DFT results

BiNd₃Tl₄S₈ in R3̄m was studied in r²SCAN+rVV10, where its energy separation between the two highest valence bands equals 0.61 eV. Within DFT-r2SCAN, AuPtSbO₆ in C2/c is found to have an energy separation between the two highest valence bands of 0.00 eV.